[G₀W₀@r2SCAN + r2SCAN relaxation energies] ordered Hf0.5Zr0.5O2 (P-1, No. 2), C incorporated on the O sublattice (CO), ordered alloy, host site 2i (neighbors: 1 × Hf, 2 × Zr, 1 × O, ⟨d⟩ = 2.20 Å) (remark: an unsure finite-size correction; the host's gap may be too narrow; not converged with the cell's size; not checked against measurements): (4+/3+) level relative to the valence band maximum = 2.56 eV
[ωB97M-V//ωB97X-D3(BJ)] the gas-phase dissociation Ru(acac)2⁻ → Ru(acac)⁻ + acac, acac: acetylacetonato (remark: not checked against measurements): fragmentation energy at 0 K = 4.85 eV
[ωB97M-V//ωB97X-D3(BJ)] the gas-phase dissociative electron attachment e⁻ + AlH(AsH3) → Al(AsH3) + H⁻ (remark: not checked against measurements; the neutral has a lower form): 0 K thermochemical limit for the reaction = 2.34 eV
[ωB97X-D3(BJ)] gaseous CHClI2⁺, doublet, rearranged, cation of: chlorodiiodomethane: zero-point energy = 0.498 eV, min. harmonic vib. freq. = 149 cm-1, highest ν_harm = 3209 cm-1
[DFT (r2SCAN)] amorphous oxide with a metal composition of In:Ga:Zn = 4:1:1, O atom (bonded to 3 In; to 3 In and 1 Zn without the defect; 3.50 Å from the defect) at interstitial H (charge -1; as a hydroxyl; nearest metals In at 2.3 Å, Zn at 2.4 Å, In at 2.6 Å, In at 2.7 Å and In at 3.4 Å) (remark: not checked against measurements; a learned potential made the glass; it may ionize in a larger cell; metals trap two of the electrons, and in HSE06 such forms are almost never as stable as charge +1; includes a lasting rearrangement of the glass; without the cell's charged background, about 0.2 eV higher per unit of positive charge; with the core hole its sign may differ): initial-state O 1s binding energy relative to the average for oxygen in the defect-free film = -0.43 eV, O 1s binding energy shift in the initial-state approximation, relative to the same atom without the defect = -0.25 eV
[HSE06 on r2SCAN geometries] amorphous SiO2 with a free OH surface concentration of 1.4 × 10¹⁴ cm⁻², recoil ejection of OH from the surface, OH with 1 O-Si bond to the surface given a translational kick straight out along the normal, its O starting 0.11 Å under the highest atom, in a 1.45 nm² cell at 0 K (remark: not checked against measurements; a learned potential made the glass): frozen-geometry removal energy E_rem of neutral OH = 5.81 eV
[r2SCAN+rVV10//rev-vdW-DF2] reaction AlCpCl2* → AlCpCl* + Cl* on Al/Ir-terminated IrAl(110) (remark: this method puts whole depositions too far uphill): reaction energy relative to isolated adsorbed species, without coadsorbate interactions = 0.01 eV
[vdW-DF2] PCl3 adsorbed on bare TiN(100), coverage 0.86 per nm², reacted: split into PCl2 (on Ti) and Cl (on Ti), 1 P-Cl bond opened: d_min(Cl_ads-Ti_surf) = 2.39 angstrom